We ran r²SCAN on the (001) surface of KSrNb2O6F [Immm] (ending in K over 2 O, from the bulk band edges) and found that its ionisation energy is 4.71 eV.

When the (100) orthorhombic Gd-Al compound GdAl surface [Pbcm, no. 57] (top layer Gd, then Al) is calculated with r²SCAN, the work function φ is 3.42 eV.

When a N_Zn center in tetragonal GaZn2PN4 [I-4, no. 82] (2a (0, 0, 0)) is calculated with HSE (remark: further charges may be stable), the ε(2+/+) − E_v is 0.05 eV, the E_c − ε(2+/+) is 3.83 eV, the ε(+/0) − E_v is 1.32 eV, the E_c − ε(+/0) is 2.56 eV, the ε(0/-) − E_v is 2.53 eV and the E_c − ε(0/-) is 1.35 eV.

We ran r²SCAN on the (103) tetragonal Ca-Pd-Ag compound Ca3Pd2Ag surface [P4/mmm, no. 123] (top layer Ca3Pd2Ag, then Ca3Pd2Ag) and found that its work function φ is 2.84 eV.